An O atom (neighbours Ga at 1.81 Å (which has 5 O), Ga at 1.83 Å (5 O), Zn at 1.99 Å (4 O); 3.27 Å from the defect) at an O vacancy holding one H (charge -1; as H on metal; the missing O was bonded to 2 Ga and 2 Zn; nearest metals Zn at 1.6 Å, Ga at 1.8 Å, Ga at 2.1 Å, Zn at 2.2 Å and Ga at 3.2 Å) in amorphous GaZnO_x (Ga/Zn = 5/1) was studied in HSE06 ΔSCF on r2SCAN geometries (remark: not checked against measurements; a learned potential made the glass; metals trap two of the electrons; without the cell's charged background, about 0.2 eV higher per unit of positive charge), where its ΔE_B(O 1s) with respect to the pristine-film O average equals -0.79 eV. Within r2SCAN, V migration by the vacancy mechanism in W2C (space group P-31m) (on W's site, paired with a vacancy of W) (remark: not checked against measurements) is found to have a solute–vacancy binding energy (positive = attractive) of -0.01 eV. Within HSE06, an Al vacancy near the pseudomorphic Al₀.₅Ga₀.₅N/GaN(0001) interface (1.0 Å into the Al0.5Ga0.5N from interface 2, the N face, (000-1), of GaN against Al0.5Ga0.5N, at a site bonded to 4 N) (remark: one site in one model) is found to have a net spin magnetic moment in charge state -3 of 0.00 μ_B and a shortest N-N distance across the vacancy in charge state -3 of 3.54 angstrom. Within harmonic transition-state theory on RPBE//rev-vdW-DF2, the splitting of adsorbed SiFI₃ into adsorbed SiI₃ and one fluorine adatom on the silicon-terminated (101̄1) plane of hexagonal MoSi₂ (remark: the surface itself rearranges; an adsorbate has partly split) is found to have a log10 of the reverse rate coefficient in s⁻¹ per surface site at 300 °C, for unit coverages of the reacting species of -0.1. B on Al's site next to B on Al's site in wurtzite AlN (space group P63mc) (charge -1, spin 1/2, about C1 symmetry, nucleus: Al with 4 N at 1.89 to 1.92 Å, 3.1 Å from the atom with the most spin) was studied in r2SCAN on HSE06 geometries (remark: this charge is never the stable one), where its ²⁷Al quadrupolar coupling constant equals 2.13 MHz and its net unpaired spin inside the atomic Voronoi polyhedron equals 0.015 electrons. POF₃(a) → PF₃(a) + O(a) on the Rh(100) facet was studied in rev-vdW-DF2, where its d_TS(O-P), breaking bond equals 2.18 angstrom, its ν_imag of the transition state (magnitude, slab frozen) equals 189 cm⁻¹, its Q_ads^TS (Bader, net) equals -0.75 e and its zero-point vibrational energy correction to the forward reaction barrier equals -0.02 eV. Within r2SCAN, the recoil ejection of AlF from the surface of initially bare Al(111), then modified (added F: 10.9 per nm²) (kick along the outward normal to the group AlF as a whole with ligands that it shared with its neighbours, which has 6 Al-Al and 1 F-Al bonds to the surface and whose Al lies 4.28 Å below the highest atom, 0.83 nm² cell at 0 K) (remark: this method missed its lab check on differences between elements' cohesive energies) is found to have a ΔE for removal of neutral AlF to infinity (all atoms frozen) of 4.59 eV. Within r2SCAN on HSE06 geometries, Tc replacing Si (Tc_Si) in β-Si₃N₄ (space group P6₃/m, #176) (charge +2, spin 1/2, about Cs symmetry) is found to have a total spin-up minus spin-down population of the N atoms of 0.27 electrons, a total spin-up minus spin-down population of the Si atoms of 0.06 electrons and a total spin-up minus spin-down population of the Tc atoms of 0.67 electrons. an intermediate in the gas-phase ligand-exchange reaction Hf(CH₃O)₄ + SiH₂Cl₂ → Hf(CH₃O)₃Cl + SiH₂ClOCH₃ (singlet, with both the old and the new bonds) was studied in ωB97X-D3(BJ), where its distance between the Si and O atoms that become bonded in the reaction equals 1.94 angstrom and its Si-O Mayer bond order (bond formed by the reaction) equals 0.50. Within PBEsol, Mo/Ti(0001) (single adatom, B step, triangular microfacet) (remark: the same calculation in r2SCAN+rVV10 missed its lab check on metal adatoms; one such structure, met by chance) is found to have an adsorption energy from the free atom, once it has entered or rearranged the surface of -7.063 eV. N on O's site next to a vacancy of Zn in InGaZnO4 (space group P2/m) (with its cations ordered, on the O site with 3 In + 1 Zn neighbours at a mean 2.12 Å, and after taking an electron on the O site with 2 Ga + 2 Zn neighbours at a mean 1.99 Å, net spin 0 μB at charge +3 and 1 μB at charge +2) was studied in r2SCAN (remark: it has rearranged away from the named sites; the same atoms are lower as another defect), where its ΔQ (+3/+2) equals 2.93 amu^½ Å and its largest single-atom relaxation between charge states +3 and +2 equals 0.19 angstrom. Within CCSD(T)//ωB97X-D3(BJ), the gas-phase dissociative electron attachment e⁻ + Sc(SiMe3)Cl2 → ScCl2 + SiMe3⁻ (remark: not checked against measurements) is found to have a 0 K thermochemical threshold energy of 1.72 eV. An O atom (bonded to 1 Ga and 3 Zn; 3.80 Å from the defect) at interstitial H (charge -1; as a hydroxyl; nearest metals Zn at 2.4 Å, Zn at 2.5 Å, Zn at 2.6 Å, Zn at 2.6 Å and Zn at 2.8 Å) in amorphous GaZnO_x (Ga/Zn = 1/5) was studied in r2SCAN (remark: such values missed their lab check; a learned potential made the glass; it may ionize in a larger cell; metals trap two of the electrons, and in HSE06 such forms are almost never as stable as charge +1; includes a lasting rearrangement of the glass), where its ¹⁷O quadrupole coupling constant (C_Q) equals 3.14 MHz and its quadrupolar asymmetry parameter η_Q equals 0.65. He trapped at a vacancy of Al in ScAl (space group Pm-3m) (He next to 8 Sc and 6 Al) was studied in r2SCAN, where its lowest of the three local vibrational mode energies of He (host atoms fixed) equals 33 meV, its intermediate ħω of the three localized He modes in a rigid host lattice equals 33 meV and its vibrational quantum hν of He in a rigid host (stiffest of three modes) equals 33 meV. An O atom (bonded to 2 Hf at 2.19 to 2.29 Å and 3 Ti at 2.21 to 2.38 Å; 1.4 Å outside the electrode's outer plane) in a stack of metal-insulator-metal stack (amorphous HfO₂, TiN(111) electrodes, O excess of 5.2 atoms/nm²) was studied in PBEsol ΔSCF on r2SCAN geometries (remark: atoms' shifts narrowly missed their lab check; one small model of the interface; the stack has a lower, rebuilt form; the oxide's binding energies are probably too high), where its O 1s CEBE (zero at E_F, scale calibrated to one measured line) equals 531.68 eV. Within ωB97M-V/C-PCM//B3LYP-D4, aqueous Ga-P scission with H₃PO₄ as the etching species (Ga(OH)₂(H₂O)-PH₂ cluster for GaP) (3 further explicit waters, etchant at 1 mol/L, a path on which the metal first binds the new group) (remark: this method missed its lab check; the metal has fewer neighbors than in many solids, so may react far more easily than its film; the metal may hold too few waters; ωB97M-V's barriers on metals are below measured ones) is found to have a Gibbs free energy barrier at 25 °C (largest rise from the reactants or any preceding minimum) of 72.7 kJ/mol and a log10 of the pseudo-first-order Eyring rate constant per bond in s⁻¹ at 25 °C and 1 mol/L etchant of 0.1.